MoIr3 (P6_3/mmc, no. 194), Cr_{Ir} center, 1 in 18; SCAN+rVV10; average DOS within approximately ±0.4 eV of the Fermi level 0.515 states/eV per atom
NiZn6 (Cmcm, no. 63), Cd_{Zn} center (next to 2 Ni and 7 Zn), 1 in 24; LDA; average DOS within approximately ±0.4 eV of the Fermi level 0.266 states/eV per atom
Mg3Ag4Al (I4/mmm, no. 139), Au_{Mg} center (14-fold site), 16.7% Au; PBEsol; average DOS within approximately ±0.4 eV of the Fermi level 0.268 states/eV per atom
Bi2Te3-type In2Te3, Au_{In} center, 25% Au; MS1; average DOS within approximately ±0.4 eV of the Fermi level 0.389 states/eV per atom
NbPtPd4 (Cmmm, no. 65); mBEEF; average DOS within approximately ±0.4 eV of the Fermi level 0.681 states/eV per atom
Zr4RhGe (I422, no. 97), Hf_{Zr} center, 1 in 16; r2SCAN; average DOS within approximately ±0.4 eV of the Fermi level 0.930 states/eV per atom
Sr3Pd3Si (P-1, no. 2), V_{Pd}^{×} center (next to 3 Si), 28-atom cell; HSEsol; average DOS within approximately ±0.4 eV of the Fermi level 0.402 states/eV per atom
Sc5O2 (P-1, no. 2), Mo_{Sc} center (site 3 of 3), 1 in 20; r2SCAN; average DOS within approximately ±0.4 eV of the Fermi level 0.874 states/eV per atom
Zr2VAl3 (R-3m), neutral V-on-Al antisite, 24-atom cell; HSE06; average DOS within approximately ±0.4 eV of the Fermi level 0.631 states/eV per atom
Nb6CrGa2 (P31m, no. 157); PBEsol; average DOS within approximately ±0.4 eV of the Fermi level 0.810 states/eV per atom
h-TiAl2, Ag_{Ti} center, 12.5% Ag; LDA; average DOS within approximately ±0.4 eV of the Fermi level 0.478 states/eV per atom
BaSr2Ga2Al3 (P6_3/mmc, no. 194); HSE06; average DOS within approximately ±0.4 eV of the Fermi level 0.317 states/eV per atom
Sc3Co2Pd (P4/mmm, no. 123), Al_{Co} center, 1 in 8; HSE06; average DOS within approximately ±0.4 eV of the Fermi level 0.401 states/eV per atom; spin polarization near the Fermi level 24.22 %; largest local spin magnetic moment μ_spin 1.673 Bohr magnetons
Ti5Ta3C4 (Cm, no. 8); r2SCAN+SOC; average DOS within approximately ±0.4 eV of the Fermi level 0.584 states/eV per atom
MgSn3 (I4/mmm), Bi substituting for Sn (site 2 of 2), 1 in 24; HSEsol; average DOS within approximately ±0.4 eV of the Fermi level 0.441 states/eV per atom
Ta3NbCo12 (Cmmm, no. 65); LDA; average DOS within approximately ±0.4 eV of the Fermi level 1.126 states/eV per atom
NdIrInAl4 (P4/mmm); r2SCAN; average DOS within approximately ±0.4 eV of the Fermi level 0.482 states/eV per atom; spin polarization near the Fermi level 44.55 %; largest local spin magnetic moment μ_spin 2.775 Bohr magnetons
La2Pt3AgGe4 (P-4m2); r2SCAN; average DOS within approximately ±0.4 eV of the Fermi level 0.433 states/eV per atom
Heusler MnFe2Si; AM05; average DOS within approximately ±0.4 eV of the Fermi level 0.850 states/eV per atom; spin polarization near the Fermi level 81.91 %; largest local spin magnetic moment μ_spin 2.451 Bohr magnetons
V6CrGe (Pm-3); PBEsol; average DOS within approximately ±0.4 eV of the Fermi level 0.923 states/eV per atom
BaMg2AgIn (I4mm); r2SCAN; average DOS within approximately ±0.4 eV of the Fermi level 0.682 states/eV per atom
PdNi2Ge2 (P1), In substituting for Pd (12-fold site), 1 in 6; r2SCAN; average DOS within approximately ±0.4 eV of the Fermi level 0.419 states/eV per atom
Sr2Zn6In (P-3m1, no. 164); r2SCAN+SOC; average DOS within approximately ±0.4 eV of the Fermi level 0.414 states/eV per atom
cubic perovskite KFeF3; r2SCAN+rVV10 (remark: doubtful: the run may have ended in a false, metastable or unconverged electronic or spin state); average DOS within approximately ±0.4 eV of the Fermi level 0.642 states/eV per atom